- SbI₃ (space group C2/m): r2SCAN+rVV10 average distance from the Sb site to its 6 nearest neighbors 3.030 angstrom
- LaTlInSbSe₄ (space group P2/m): DFT (r2SCAN) average distance from the Sb site to its 6 nearest neighbors 2.916 angstrom
- GaSbO4 (space group C2/m): DFT (r2SCAN) average distance from the Sb site to its 6 nearest neighbors 1.985 angstrom
- BiSbSe3 (space group P21/m): DFT (r2SCAN) average distance from the Sb site to its 6 nearest neighbors 2.902 angstrom